IrNi3Ge2Si2 in Pm, No. 6, ε_biax = +3% in the (100) plane by DFT (PBEsol) -> calculated bandgap energy 0.00 eV
In3P2As in Imm2 by DFT (PBEsol) (remark: doubtful: the gap is so narrow that the bands may be inverted) -> me* 0.02 m₀
Al5In3P2As2Sb4 in Cm, No. 8, ε_biax = -0.8% in the (010) plane by DFT (PBEsol) -> calculated bandgap energy 0.49 eV
AgCu2Al in R-3m, at 4 GPa by PET-MAD-S 1.6 (machine-learned potential) -> mean atomic volume 13.1 Å³ per atom
Cs2Se3 in Cmc21, on the lattice of Cs2Te3 by DFT (PBEsol) -> polycrystalline transverse sound velocity 0.973 km/s, Debye temperature from elastic wave velocities 90.69 K
B2 AuMg in Pm-3m, No. 221 by DFT (PBE) -> C44 50.01 GPa, Hill-averaged Poisson ratio 0.336, longitudinal wave velocity of the polycrystalline aggregate 3.466 km/s, polycrystalline transverse sound velocity 1.725 km/s, Debye temperature from elastic wave velocities 219.8 K
W3Al in Immm, No. 71, +3.6% [001] uniaxial strain by PET-OMAD-S (machine-learned potential) -> ΔE vs. the undeformed cell 13.63 meV per atom, tension-positive uniaxial stress 8.027 GPa
NbV3O8 in Cm, spins ferromagnetic by DFT (PBEsol) -> total magnetic moment per atom 0.33 μB per atom
RuRh in C2, No. 5, +1% equibiaxial strain in (010), other strain components zero by DFT (PBEsol) -> density of states N(E) averaged over approximately EF ± 0.2 eV 0.989 states/eV per atom, ΔE vs. the undeformed cell 5.916 meV per atom, avg. in-plane stress (+ = tension) 7.321 GPa
Si4GeC3 in P-43m, +1% uniaxial strain along [111] by MACE-MPA-0 (machine-learned potential) -> mean atomic volume 12.9 Å³ per atom
ordered MgSe0.75Te0.25 in P3m1, No. 156 by DFT-LDA -> formation energy per atom -1.07 eV/atom
AsPSeTe2 in R3m by PBE+D3(BJ) (remark: doubtful: the gap is so narrow that the bands may be inverted) -> harmonic mean of the directional hole effective masses 0.151 m₀
GaAlBN3 in P3m1, No. 156 by DFT (PBE) -> calculated bandgap energy 2.86 eV
hexagonal BN, -0.8% [1-100] uniaxial strain by GFN1-xTB (tight binding) -> ΔE vs. the undeformed cell 1.430 meV per atom, tension-positive uniaxial stress -6.280 GPa
SiGe in P3m1 by GFN1-xTB (tight binding) -> incompressibility 77 GPa
ordered InSe0.5S0.5 in P-6m2, No. 187, under 1 GPa pressure by PBE+D3(BJ) -> mean atomic volume 26.9 Å³ per atom